| crystal | space group | system | theory | remark | result |
|---|---|---|---|---|---|
| adlayer of dmap on Al-terminated NiAl(100) | - | 1.49 nm² cell, dmap: 1-dimethylamino-2-propoxide | rev-vdW-DF2 | not checked against measurements | average formation energy per adsorbate at a coverage of 0.7 nm⁻², relative to gas-phase CH$_{4}$, H$_{2}$O, NH$_{3}$ and H$_{2}$ 1.80 eV; average formation energy per adsorbate at a coverage of 1.3 nm⁻², relative to gas-phase CH$_{4}$, H$_{2}$O, NH$_{3}$ and H$_{2}$ 1.89 eV; average formation energy per adsorbate at a coverage of 2.0 nm⁻², relative to gas-phase CH$_{4}$, H$_{2}$O, NH$_{3}$ and H$_{2}$ 2.01 eV; average formation energy per adsorbate at a coverage of 2.7 nm⁻², relative to gas-phase CH$_{4}$, H$_{2}$O, NH$_{3}$ and H$_{2}$ 2.17 eV; average formation energy per adsorbate at a coverage of 3.3 nm⁻², relative to gas-phase CH$_{4}$, H$_{2}$O, NH$_{3}$ and H$_{2}$ 2.47 eV; average formation energy per adsorbate at a coverage of 4.0 nm⁻², relative to gas-phase CH$_{4}$, H$_{2}$O, NH$_{3}$ and H$_{2}$ 2.63 eV |
| amorphous Ga-Zn oxide (Ga:Zn = 1:2) | - | O atom (bonded to 4 Zn at 1.94 to 2.02 Å), defect-free, quenched sample 4 | HSE06 on r²SCAN geometries | such values missed their lab check; a learned potential made the glass | ¹⁷O quadrupolar coupling constant C_Q -2.52 MHz |
| a-GaZnO (Ga:Zn = 1:5) | - | O atom (bonded to 4 Zn; 3.17 Å from the defect) at an O vacancy holding one H (charge +1; as H on metal; the missing O was bonded to 4 Zn; nearest metals Zn at 1.6 Å, Zn at 2.0 Å, Zn at 2.1 Å, Zn at 2.9 Å and Zn at 3.5 Å) | r²SCAN | such values missed their lab check; a learned potential made the glass | ¹⁷O quadrupolar coupling constant C_Q -2.78 MHz; quadrupolar asymmetry parameter η$_{Q}$ 0.37 |
| GaN, layered hexagonal, buckling suppressed by constraint, cation-site dopants Zn (37.5%) and Mo (12.5%) | - | zero stress, one Ga$_{24}$Zn$_{18}$Mo$_{6}$N$_{48}$ special quasirandom structure (SQS) | r²SCAN+rVV10 | an electronic state is unsure | average volume per cation 22.91 Å3; c/a 1.423; net spin magnetization per simulation cell (FM initial moments) 2 Bohr magnetons |
| rutile TiO$_{2}$ | No. 136 | Mn at the Ti position (MnTi), spin magnetic moments of 4 and 3 μB in charge states +1 and 0, respectively | HSE | the same atoms are lower as another defect; depends on the cell's size; such values missed their lab check | effective phonon energy ħΩ in charge state +1, along the +1/0 configuration coordinate 25 meV; E(q = 0, R$_{eq}$ of q = +1) − E(q = 0, R$_{eq}$ of q = 0) 1.17 eV; S$_{HR}$ in charge state 0, from the geometry of charge state +1 36; effective phonon energy ħΩ in charge state 0, along the +1/0 configuration coordinate 27 meV; PL band width W(0 K) for electron capture by the +1 state 0.49 eV |
| Si(100)-(2×1), with one H on each dimer atom | - | band of the antisymmetric Al-C stretch of CH3 bonded to Al (one mode per cell) at the reacting site after the step Si-H* + AlMe3 → Si-AlMe2* + CH4, 1.2 nm² cell | rev-vdW-DF2 | not checked against measurements; the product may have lower forms | surface-normal component of the infrared intensity per cell 0.1 km/mol |
| wurtzite AlN | P63mc | C on N's site next to Zr on Al's site, charge +1, spin 1/2, about C3v symmetry, nucleus: Zr with 3 N at 2.04 Å and 1 C at 2.10 Å, part of the defect, 2.1 Å from the atom with the most spin | HSE | the isotropic part is numerically unsure by about 3 MHz; the isotropic part lacks core polarization | ⁹¹Zr principal hyperfine coupling constant of smallest magnitude -296 MHz; zirconium-91 principal hyperfine coupling (intermediate in magnitude) -296 MHz; ⁹¹Zr hyperfine interaction tensor eigenvalue of greatest magnitude -365 MHz |
| Ge DB backed by three O atoms near the Ge(001)/GeO$_{2}$ interface | - | 3.7 Å into the amorphous GeO2 from interface 2, total charge 0, reaction: Ge-H + NH3 → Ge-NH2 + H2 | r²SCAN+rVV10 | one path at one site in one model; the bonds that change differ from those named; the products have a lower arrangement; not checked against measurements | reaction energy 0.28 eV |
| Sn/TiN(111) (single adatom, 1 ML NH adsorbed at next-layer N sites) | - | - | transition-state theory on RPBE with r²SCAN+rVV10's prefactor | the same calculation in r2SCAN+rVV10 missed its lab check on barriers; an idealized termination | Γ$_{hop}$ per path in the easiest direction at 25 °C 34000 s⁻¹; Γ$_{hop}$ per path in the easiest direction at 100 °C 1.4e+06 s⁻¹; Γ$_{hop}$ per path in the easiest direction at 250 °C 1e+08 s⁻¹; Γ$_{hop}$ per path in the easiest direction at 400 °C 1.1e+09 s⁻¹ |
| Se on Si's site near the interface of pseudomorphic Si0.75Ge0.25 on Si(001) | - | 2.1 Å into the Si0.75Ge0.25 from interface 1, at a site bonded to 4 Si | HSE | one site in one model | total spin moment in charge state +1 1 Bohr magnetons; closest-neighbor bond length of the Se atom, to Si, charge state +1 2.506 angstrom; atomic charge of Se in the intrinsic atomic orbital basis, charge state +1 0.00 e; Hirshfeld spin population of the most spin-polarized atom, Si, charge state +1 0.11 Bohr magnetons |
| alpha-Al$_{2}$O$_{3}$ | No. 167 | pair made of C at the O position and Ga at the Al position (CO–GaAl), most favourable atomic arrangement for each defect charge | HSE | the supercell may bias an open shell's anisotropy; not checked against measurements | biaxial strain coefficient of the formation energy, (001) plane, tensile strain positive, charge state q = 0 -173 meV/%; dE_f/dε for uniaxial stress ∥ [100] (ε > 0 in tension, q = 0, min. over orientations) -79 meV/%; strain derivative of the defect formation energy for uniaxial stress along [100] (tensile strain positive), charge state 0, maximum over defect orientations -41 meV/% |
| WSi$_{2}$ | No. 139 | cleavage along the (111) plane, C11b, Si termination on both faces, layer spacing 0.37 Å at the cleavage plane | r²SCAN | - | cleavage stress σ at an opening of 1.4 Å (unrelaxed) 20.8 GPa; cleavage stress σ at an opening of 1.9 Å (unrelaxed) 8.57 GPa; cleavage stress σ at an opening of 2.6 Å (unrelaxed) 2.70 GPa; cleavage stress σ at an opening of 3.6 Å (unrelaxed) 0.76 GPa |